Simulation summary

compound & symmetry & theory & calculated E$_{gap}$ [eV] \\
\hline
intermetallic PtCu$_2$ & Fm-3m, #225 & HSE12s & 0.00 \\
Na2AgRhCl6 & R3 & r²SCAN & 2.09 \\